Calculations on Li2TlI3 (P-4m2) with TASK (remark: doubtful) yield a hole eff. mass (directional harmonic avg.) of 1.291 m_e.
Calculations on D022 niobium trialuminide (I4/mmm, #139) with DFT (PBEsol) (remark: doubtful) yield an ab-plane electron-phonon resistivity at room temperature of 24.82 micro-ohm cm, a phonon-limited resistivity along the c axis at room temperature of 19.28 micro-ohm cm, a λ_ep of 0.077 and an electronic mean free path at room temperature of 41.34 nm.
With DFT (PBEsol), we obtain for BiSb (R3m) a mean atomic volume of 32.2 A^3/atom.
With DFT-LDA, we obtain for BeAg2PbTe4 (I-42m) a DOS within ~0.2 eV of E_F of 0.505 states/eV per atom.